Simulation summary

Ba5Sb2P2 [Cc] by r2SCAN -> average volume per atom 37.2 Å³ per atom
ScPd2Cu [P4/mmm] by r2SCAN -> heat of formation -0.72 eV/atom
MgAg2SiS4 [I-42m] by r2SCAN -> heat of formation -0.77 eV/atom
Cd3Zn3SeTe5 [P3m1] by r²SCAN0 -> calculated bandgap energy 2.11 eV